According to r2SCAN on HSE06 geometries, Ca on Hf's site next to W on Hf's site in monoclinic HfO2 (space group P21/c) (charge +1, spin 1/2, about C1 symmetry, nucleus: O with 3 Hf at 2.04 to 2.19 Å, 2.8 Å from the atom with the most spin) (remark: this charge is never the stable one) has a spin density integrated over the atom's Voronoi cell of 0.054 electrons.
According to PBEsol on HSE06 geometries, a complex of Se on a lattice site and Sb on a lattice site in c-Si (charge 0, spin 1/2, about C3v symmetry, nucleus: Si with 4 Si at 2.36 Å, 3.67 Å from the atom with the most spin, mean of 6 alike) (remark: probably depends on the cell's size) has a spin density integrated over the atom's Voronoi cell of 0.012 electrons.
According to DFT-HSE06, Sc on Al's site next to a vacancy of N in wurtzite AlN (space group P63mc) (charge 0, spin 1/2, about Cs symmetry, nucleus: Al with 3 N at 1.89 to 1.92 Å, 2.99 Å from the atom with the most spin, mean of 2 alike) has a spin density integrated over the atom's Voronoi cell of 0.161 electrons, a s-projected spin magnetization within the atom's PAW sphere of 0.021 electrons, a p contribution to the site's PAW-sphere spin magnetisation of 0.034 electrons and an integrated d spin density inside the atomic PAW sphere of 0.006 electrons.
According to DFT-HSE06, a complex of a La-for-Al substitution and a Ga-for-Al substitution in sapphire (Al2O3) (charge -1, spin 1/2, about C1 symmetry, nucleus: La with 10 O at 2.13 to 3.04 Å, part of the defect, 3.31 Å from the atom with the most spin) (remark: this charge is never the stable one) has a spin density integrated over the atom's Voronoi cell of 0.002 electrons and a f-orbital spin population in the atom's PAW sphere of 0.002 electrons.
At the DFT-HSE06 level, a complex of a Si-for-Ga substitution and a N-for-As substitution in zincblende GaAs (space group F-43m) (charge 0, spin 1/2, about Cs symmetry, nucleus: Ga with 4 As at 2.45 to 2.48 Å, 7.59 Å from the atom with the most spin, mean of 2 alike) (remark: this charge is never the stable one; probably depends on the cell's size) shows a spin density integrated over the atom's Voronoi cell of 0.018 electrons, a s-projected spin magnetization within the atom's PAW sphere of 0.009 electrons, a p contribution to the site's PAW-sphere spin magnetisation of 0.006 electrons and an integrated d spin density inside the atomic PAW sphere of 0.001 electrons.
According to PBEsol on HSE06 geometries, a complex of a Hf-for-Y substitution and an Al-for-Y substitution in bixbyite Y2O3 (charge 0, spin 1/2, on the Y site with 6 O at a mean 2.28 Å and the Y site with 6 O at a mean 2.28 Å, about C1 symmetry, nucleus: Y with 6 O at 2.24 to 2.52 Å, with the most spin) has a spin density integrated over the atom's Voronoi cell of 0.193 electrons.
At the PBEsol on HSE06 geometries level, an Ag-for-Si substitution in 4H-SiC (space group P6_3mc) (4H polytype, charge +1, spin 1, on the hexagonal site of Si, about C1 symmetry, nucleus: Si with 4 C at 1.85 to 1.89 Å, 1.85 Å from the atom with the most spin) shows a spin density integrated over the atom's Voronoi cell of 0.015 electrons.
According to r2SCAN on HSE06 geometries, a Bi-for-Hf substitution in hafnon (HfSiO4) (charge 0, spin 1/2, about D2d symmetry, nucleus: Si with 4 O at 1.62 to 1.63 Å, 3.67 Å from the atom with the most spin, mean of 4 alike) has a spin density integrated over the atom's Voronoi cell of 0.003 electrons.
According to r2SCAN on HSE06 geometries, a complex of a Mg-for-Si substitution and a B-for-Si substitution in beta-Si3N4 (space group P6_3/m) (charge -2, spin 1/2, about Cs symmetry, nucleus: Si with 4 N at 1.73 to 1.77 Å, 3.19 Å from the atom with the most spin, mean of 2 alike) has a spin density integrated over the atom's Voronoi cell of 0.000 electrons.
At the r2SCAN on HSE06 geometries level, a complex of a Sc-for-Hf substitution and a Ga-for-Hf substitution in HfZrO4 (space group Pc) (polar orthorhombic phase, Hf and Zr in alternate (001) planes, charge -1, spin 1/2, about C1 symmetry, nucleus: Hf with 7 O at 2.03 to 2.31 Å, 4.7 Å from the atom with the most spin) (remark: this charge is never the stable one) shows a spin density integrated over the atom's Voronoi cell of 0.001 electrons.
At the r2SCAN on HSE06 geometries level, a complex of a La vacancy defect and a Hf-for-La substitution in hexagonal La2O3 (charge -3, spin 1/2, about C1 symmetry, nucleus: Hf with 5 O at 1.99 to 2.13 Å, part of the defect, 4.05 Å from the atom with the most spin) (remark: not fully relaxed; probably depends on the cell's size) shows a spin density integrated over the atom's Voronoi cell of 0.012 electrons.
At the DD-PBE0 on HSE06 geometries level, a complex of a Si-for-Ge substitution and an As-for-Ge substitution in tetragonal GeO2 (charge 0, spin 1/2, about C2v symmetry, nucleus: Si with 6 O at 1.78 to 1.86 Å, part of the defect, 2.86 Å from the atom with the most spin) (remark: this charge is never the stable one) shows a spin density integrated over the atom's Voronoi cell of 0.005 electrons.